First-principles data

zinc blende Si$_{0.5}$Ge$_{0.5}$ (No. 216), boron interstitial (B$_\text{i}$), ordered compound, not a random alloy, M$_{tot}$(q = 0) = 1 μB, M$_{tot}$(q = -1) = 0 μB, q = -1 in a local, not global, energy minimum by DD-r²SCAN (remark: one charge is never the lowest (negative U)) => mass-weighted displacement ΔQ between the charge states (0/-1) 4.01 amu^½ Å, largest displacement of an atom between the charge states (0/-1) 0.44 Å